one adsorbed Zr atom on an Cu(100) substrate by r²SCAN+rVV10 => distance to the nearest Cu atom (at its lowest site) 2.54 Å, height above the clean surface's outermost atom (at its lowest site) 1.77 Å, Bader charge (at its lowest site) 1.09 e, magnitude of its Hirshfeld spin moment (at its lowest site) 0.92 μB